DFT results

DFT-PBE gives a (110) thin film of BN (approx. thickness 9 Å, Al instead of the outermost B) a ⟨d$_{NN}$⟩ of 1.597 Å, a thickness between the outermost atoms of 8.247 Å and a minimum distance d$_{min}$ from a substitution site to any atom in the rest of the slab of 1.802 Å.
DFT-r2SCAN predicts that F$_{\mathrm{O}}$ (next to 2 Ru and 1 W) in RuWO$_5$ (space group Amm2, no. 38) (F doping level: 10%) has a density of states N(E) averaged over approximately E$_F$ ± 0.4 eV of 0.210 states/eV per atom.
DFT-PBEsol predicts that ordered GaAs$_{0.5}$Sb$_{0.5}$ (11$\bar{2}$0) (space group R3m, no. 160) (thickness t = 6.3 Å) has a γ$_{surf}$ of 0.60 J/m2.
DFT (LDA) predicts that a two-dimensional crystal of I-Cu$_2$WS$_4$ (space group I$\bar{4}$2m, no. 121) (1 layer thick) has a theoretical smallest direct gap of 1.959 eV.
DFT-PBEsol gives SiC$_2$ (11$\bar{2}$0) (space group P$\bar{3}$m1, no. 164) (thickness t = 4.4 Å) a CBM depth below vacuum of 4.63 eV.
DFT-PBE predicts that neutral Sr$_{\mathrm{i}}$ in Ba$_2$SrHfTi$_2$O$_9$ (space group P3m1, no. 156) (supercell size: 30 atoms) has a largest host-atom relaxation distance of 1.161 Å.
DFT-r2SCAN predicts that Hg$_2$AsI (11$\bar{2}$0) (space group R3m, no. 160) (thickness t = 4.4 Å) has an E$_{vac}$ − E$_{VBM}$ of 5.76 eV.
RPBE gives BaSrSnTiO$_6$ (space group F$\bar{4}$3m, no. 216) (remark: doubtful: the cell and its end members may not have kept one structure) a mixing enthalpy with respect to Fm$\bar{3}$m Ba$_2$SnTiO$_6$ and Fm$\bar{3}$m Sr$_2$SnTiO$_6$ of 4.888 meV per atom.